First-principles data

Compound, Symmetry, Case, Functional, Remark, Result, observed
Sr2RuNbO6, C2/m, -0.8% biaxial strain in the (001) plane, PBEsol, -, unit-cell parameter a 9.604 Å; lattice parameter b 5.534 Å; c 5.638 Å; volumetric mass density 6.298 g/cm³; mean distance to the closest neighbouring atom 2.095 Å; distance from strontium to the closest atom in its first coordination shell 2.577 Å, -
Ni3Fe, R-3m, -, PBEsol, -, unit-cell parameter a 2.460 Å; c 24.18 Å; volumetric mass density 9.114 g/cm³; mean distance to the closest neighbouring atom 2.460 Å; distance from iron to the closest atom in its first coordination shell 2.460 Å; distance from iron to the furthest atom in its first coordination sphere 2.463 Å, -
Ni2CuSn, No. 40, biaxially strained by -2.4% in the (001) plane, PBEsol, -, unit-cell parameter a 4.138 Å; lattice parameter b 8.995 Å; c 5.400 Å; volumetric mass density 9.903 g/cm³; mean distance to the closest neighbouring atom 2.522 Å; distance from copper to the closest atom in its first coordination shell 2.490 Å, -
K4Na2Mn2O7, No. 14, -, PBE+U, -, unit-cell parameter a 6.284 Å; lattice parameter b 9.243 Å; c 10.51 Å; conventional unit-cell parameter β 119.7 °, -
In2NAs, No. 156, -, PBEsol, -, unit-cell parameter a 3.865 Å; c 6.579 Å; volumetric mass density 6.215 g/cm³; mean distance to the closest neighbouring atom 2.292 Å; distance from indium to the closest atom in its first coordination shell 2.164 Å; distance from indium to the furthest atom in its first coordination sphere 2.296 Å, -
CrW2CN2, No. 38, -, PBEsol, -, unit-cell parameter a 2.762 Å; lattice parameter b 2.828 Å; c 14.57 Å; volumetric mass density 13.41 g/cm³; mean distance to the closest neighbouring atom 2.123 Å; distance from carbon to the closest atom in its first coordination shell 2.158 Å, -
GaSb, No. 123, -, PBEsol, -, unit-cell parameter a 3.182 Å; c 4.531 Å; volumetric mass density 6.930 g/cm³; mean distance to the closest neighbouring atom 3.182 Å; minimum distance from Ga to any other atom 3.182 Å, GaSb (F-43m): density 5.6 g/cm³
PtNiGeSi, P21/m, -0.75% biaxial strain in the (100) plane, PBE, -, unit-cell parameter a 5.528 Å; lattice parameter b 3.525 Å; c 5.950 Å; volumetric mass density 10.15 g/cm³; mean distance to the closest neighbouring atom 2.358 Å; distance from silicon to the closest atom in its first coordination shell 2.279 Å, -
cubic perovskite YAlO3, -, at 15 GPa, PBE, -, unit-cell parameter a 3.633 Å; volumetric mass density 5.674 g/cm³; mean distance to the closest neighbouring atom 1.967 Å; distance from oxygen to the closest atom in its first coordination shell 1.817 Å; distance from oxygen to the furthest atom in its first coordination sphere 1.817 Å; volumetric change -6.299 %, "YAlO3 (GdFeO3 type, Pnma) at ambient pressure: density 5.36 g/cm³"
Na2MgCoF6, No. 123, -, PBE+U, -, unit-cell parameter a 3.967 Å; c 8.088 Å, -
CrO2, Pnma, no spin, PBEsol, -, unit-cell parameter a 9.197 Å; lattice parameter b 2.655 Å; c 4.761 Å; volumetric mass density 4.798 g/cm³; mean distance to the closest neighbouring atom 1.817 Å, "CrO2 (tetragonal, P42/mnm): density 4.89 g/cm³ (298 K)"
Ti2HfMoC4, C2/m, +1.2% uniaxial strain along [010], r2SCAN, -, unit-cell parameter a 10.30 Å; lattice parameter b 3.160 Å; c 5.392 Å; volumetric mass density 8.036 g/cm³; mean distance to the closest neighbouring atom 2.178 Å; distance from hafnium to the closest atom in its first coordination shell 2.243 Å, -
AgGaSeS, No. 24, biaxially strained by -3% in the (001) plane, r2SCAN, -, unit-cell parameter a 5.585 Å; lattice parameter b 5.802 Å; c 11.18 Å; volumetric mass density 5.293 g/cm³; mean distance to the closest neighbouring atom 2.374 Å; distance from sulfur to the closest atom in its first coordination shell 2.296 Å, -
Na2MnVO4, No. 12, -, PBE+U, -, unit-cell parameter a 21.60 Å; lattice parameter b 3.121 Å; c 5.406 Å; conventional unit-cell parameter β 94.60 °, -
Cd3SSeTe, No. 44, biaxially strained by +1% in the (001) plane, PBE, -, unit-cell parameter a 4.475 Å; lattice parameter b 4.476 Å; c 18.38 Å; volumetric mass density 5.194 g/cm³; mean distance to the closest neighbouring atom 2.679 Å; distance from tellurium to the closest atom in its first coordination shell 2.831 Å, -
NaAg4Br5, C2/m, -, PBE, -, unit-cell parameter a 13.73 Å; lattice parameter b 4.177 Å; c 10.14 Å; volumetric mass density 5.595 g/cm³; mean distance to the closest neighbouring atom 2.912 Å; conventional unit-cell parameter β 119.4 °, -
ordered Zr0.5Ti0.5O2, No. 65, biaxially strained by +1% in the (001) plane, PBEsol, -, unit-cell parameter a 6.708 Å; lattice parameter b 6.774 Å; c 3.087 Å; volumetric mass density 4.808 g/cm³; mean distance to the closest neighbouring atom 1.996 Å; distance from titanium to the closest atom in its first coordination shell 1.973 Å, "unstrained Zr0.5Ti0.5O2 (orthorhombic, Pbcn): density 5.15 g/cm³ (theoretical density from unit cell)"
Cs4Mg3CoF12, R-3m, -, PBE+U, -, unit-cell parameter a 6.174 Å; c 29.94 Å, -
Mn6RuPdN2, No. 123, -, PBE, doubtful, unit-cell parameter a 3.879 Å; c 7.773 Å; volumetric mass density 8.025 g/cm³; mean distance to the closest neighbouring atom 2.093 Å, -
AuO2Cl, No. 63, at 1.5 GPa, PBE, -, unit-cell parameter a 3.012 Å; lattice parameter b 11.85 Å; c 7.620 Å; volumetric mass density 6.454 g/cm³; mean distance to the closest neighbouring atom 2.222 Å; ⟨d⟩ from the O site to its 3 NNs 1.982 Å, -
ordered Zn0.5Hg0.5Te, No. 160, biaxially strained by -2% in the (0001) plane, PBE, -, unit-cell parameter a 4.434 Å; c 22.55 Å; volumetric mass density 6.763 g/cm³; mean distance to the closest neighbouring atom 2.709 Å; distance from tellurium to the closest atom in its first coordination shell 2.662 Å; distance from tellurium to the furthest atom in its first coordination sphere 2.834 Å, -
CoAg2Al3, No. 156, ISPIN = 1, PBEsol, -, unit-cell parameter a 2.834 Å; c 12.88 Å; volumetric mass density 6.591 g/cm³; mean distance to the closest neighbouring atom 2.625 Å, -
ScInN2, P3m1, +1.2% biaxial strain in the (0001) plane, PBE, -, unit-cell parameter a 3.608 Å; c 5.476 Å; volumetric mass density 5.051 g/cm³; mean distance to the closest neighbouring atom 2.138 Å; distance from scandium to the closest atom in its first coordination shell 2.113 Å; distance from scandium to the furthest atom in its first coordination sphere 2.141 Å, -
Sn6S3Se2Te, P4/mmm, -, PBE, -, unit-cell parameter a 4.266 Å; c 18.06 Å; volumetric mass density 5.525 g/cm³; mean distance to the closest neighbouring atom 2.975 Å, -
VPtSe2Te2, Pm, -, PBE+D3(BJ), -, unit-cell parameter a 5.780 Å; lattice parameter b 3.736 Å; c 6.087 Å; volumetric mass density 8.327 g/cm³; mean distance to the closest neighbouring atom 2.558 Å; conventional unit-cell parameter β 90.82 °, -
MgSnV2O8, No. 38, -, PBE, -, unit-cell parameter a 5.932 Å; lattice parameter b 5.456 Å; c 9.261 Å; volumetric mass density 4.132 g/cm³; mean distance to the closest neighbouring atom 1.859 Å, -
TiS2, No. 122, at 1 GPa, PBEsol, -, unit-cell parameter a 5.251 Å; c 9.948 Å; volumetric mass density 2.712 g/cm³; mean distance to the closest neighbouring atom 2.255 Å; distance from titanium to the closest atom in its first coordination shell 2.255 Å; distance from titanium to the furthest atom in its first coordination sphere 2.255 Å, TiS2 (P-3m1) at ambient pressure: density 3.28 g/cm³
MnFe2Ni9, P-3m1, -, PBEsol, -, unit-cell parameter a 4.943 Å; c 6.056 Å; volumetric mass density 9.005 g/cm³; mean distance to the closest neighbouring atom 2.461 Å; distance from iron to the closest atom in its first coordination shell 2.463 Å; distance from iron to the furthest atom in its first coordination sphere 2.472 Å, -
Ni3Sn2Bi2, No. 12, biaxially strained by +1.5% in the (001) plane, r2SCAN, -, unit-cell parameter a 12.68 Å; lattice parameter b 4.165 Å; c 5.416 Å; volumetric mass density 10.06 g/cm³; mean distance to the closest neighbouring atom 2.667 Å; distance from tin to the closest atom in its first coordination shell 2.662 Å, -
Ti2Pt3Se10, No. 164, -, PBE+D3(BJ), -, unit-cell parameter a 3.675 Å; c 26.38 Å; volumetric mass density 7.917 g/cm³; mean distance to the closest neighbouring atom 2.535 Å; distance from titanium to the closest atom in its first coordination shell 2.577 Å; distance from titanium to the furthest atom in its first coordination sphere 2.592 Å, -
tetragonal perovskite SrRuO3, No. 140, -, PBEsol, -, unit-cell parameter a 5.489 Å; c 7.911 Å; volumetric mass density 6.597 g/cm³; mean distance to the closest neighbouring atom 2.086 Å; distance from strontium to the closest atom in its first coordination shell 2.533 Å; distance from strontium to the furthest atom in its first coordination sphere 3.033 Å, "SrRuO3 (orthorhombic, Pnma): density 6.484 g/cm³"
ordered HfSiSe0.5S0.5, No. 99, +1% [001] uniaxial strain, PBE, -, unit-cell parameter a 3.550 Å; c 8.438 Å; volumetric mass density 8.184 g/cm³; mean distance to the closest neighbouring atom 2.640 Å; distance from selenium to the closest atom in its first coordination shell 2.739 Å; distance from selenium to the furthest atom in its first coordination sphere 2.739 Å, -